Computed values

1. monoclinic InGa₃P₂Sb₂ (space group Pm): HSEsol bulk modulus B0 67 GPa